DFT results

* CdH2F4 (Fddd, No. 70): r2SCAN (remark: doubtful: two programs disagree under PBEsol) harmonic mean of the directional hole effective masses 3.117 m0
* Zn2TiSe4 (I-42m, No. 121): MS1 harmonic mean of the directional hole effective masses 0.712 m0
* Ba2CdO3 (I4/mmm), on the lattice of Sr2CdO3: TASK (remark: doubtful) harmonic mean of the directional hole effective masses 0.878 m0
* Sr2MgBN3 (P4/mmm): r2SCAN harmonic mean of the directional hole effective masses 0.887 m0
* C38H40Cl6N6O2S2 (P-1, No. 2), 1 GPa: mBEEF harmonic mean of the directional hole effective masses 0.911 m0
* C5H5BrIN (P21/m, No. 11): PBEsol+D3(BJ) (remark: doubtful) harmonic mean of the directional hole effective masses 5.133 m0
* ordered Cd0.2Mg0.8S0.4Se0.6 (Imm2, No. 44): PBEsol (remark: doubtful) harmonic mean of the directional hole effective masses 0.592 m0
* CH3N3O2Se (P-1, No. 2): TM (remark: doubtful) harmonic mean of the directional hole effective masses 4.266 m0
* ordered Ga0.5Al0.5Te (P-6m2, No. 187): LDA (remark: doubtful: the gap is so narrow that the bands may be inverted) harmonic mean of the directional hole effective masses 0.205 m0
* ordered Ge0.5Sn0.25Si0.25O2 (Pmmm, No. 47), +2% [001] uniaxial strain, lateral dimensions fixed: r2SCAN harmonic mean of the directional hole effective masses 1.572 m0, strain energy per atom 5.225 meV/atom, uniaxial stress (tension positive) 9.245 GPa
* SnBr2I2 (C2/c, No. 15), 2 GPa: rev-vdW-DF2 (remark: doubtful) harmonic mean of the directional hole effective masses 0.577 m0
* tetragonal bismuth ferrite, +3% [100] uniaxial strain, lateral dimensions fixed: r2SCAN+rVV10 (remark: doubtful) harmonic mean of the directional hole effective masses 2.964 m0
* ordered Mg0.4Cd0.2Zn0.4O (I-4m2, No. 119): r2SCAN harmonic mean of the directional hole effective masses 1.062 m0
* CS2 (P42/mnm): r2SCAN+D3(BJ) (remark: doubtful) harmonic mean of the directional hole effective masses 0.961 m0
* C17H15NO4 (P1, No. 1), biaxial ε∥ = +1%, (001) plane: r2SCAN+D3(BJ) (remark: doubtful) harmonic mean of the directional hole effective masses 6.075 m0
* CO2 (P42/mnm): r2SCAN+D3(BJ) (remark: doubtful) harmonic mean of the directional hole effective masses 3.006 m0
* ScAuP2Se6 (P-31c, No. 163): rev-vdW-DF2 harmonic mean of the directional hole effective masses 0.890 m0
* Ba2Mg2Sb3 (C2/m, No. 12): r2SCAN harmonic mean of the directional hole effective masses 0.443 m0
* wolframite-type gallium tantalate, biaxial ε∥ = -2%, (010) plane: PBEsol (remark: doubtful) harmonic mean of the directional hole effective masses 1.250 m0
* ordered Ba0.5Sr0.5PtO3 (P3m1, No. 156): r2SCAN harmonic mean of the directional hole effective masses 2.339 m0
* Ba2ScAl3O8 (P3): r2SCAN (remark: doubtful) harmonic mean of the directional hole effective masses 3.997 m0
* Li5HF4 (R-3m, No. 166), biaxial ε∥ = +1.5%, (0001) plane: r2SCAN harmonic mean of the directional hole effective masses 1.649 m0, strain energy per atom 1.320 meV/atom, avg. in-plane stress (+ = tension) 2.527 GPa
* KRhGeS4 (Imma, No. 74): HSE06 (remark: doubtful) harmonic mean of the directional hole effective masses 1.484 m0
* PbCdZnSe3 (P3m1, No. 156): GLLB-SC harmonic mean of the directional hole effective masses 0.686 m0